| formula | space group | functional | result |
|---|---|---|---|
| Zn₄SSe₃ | Cm, no. 8 | evGW0@r²SCAN | calculated electronic band gap 2.97 eV |
| AgAlSeTe | I2₁2₁2₁, no. 24 | PBEsol | isotropic aggregate V_S 1.812 km/s; Debye temperature (elastic) 202.5 K |